{"formula": "Ni(dmap)2 adsorbed on Ni/Si-terminated NiSi(111) precovered with 13.0 Si per nm²", "case": "1.54 nm² cell, dmap: 1-dimethylamino-2-propoxide", "xc": "rev-vdW-DF2", "remark": "the search may have missed a lower arrangement of the layer", "closest O(ads)–Si(surf) contact [angstrom]": 1.79, "internal C-C bond length of the adsorbate [angstrom]": 1.52, "r_max(Ni–O), adsorbate-internal bonds [angstrom]": 1.93, "r_max(C–O), adsorbate-internal bonds [angstrom]": 1.46, "r_max(Ni–N), adsorbate-internal bonds [angstrom]": 1.97, "r_max(C–N), adsorbate-internal bonds [angstrom]": 1.50}
{"formula": "OH on α-cristobalite SiO2(101) with 4.9 NH2/nm²", "case": "coverage 0.61 per nm², intact", "xc": "r2SCAN+rVV10", "remark": "the surface is metastable, as it has a lower form; at best metastable, as a reacted form is lower in r2SCAN+rVV10", "shortest bond length between an O atom of the adsorbate and an Si atom of the surface [angstrom]": 1.69, "maximum change in O–H bond length upon adsorption [angstrom]": -0.013}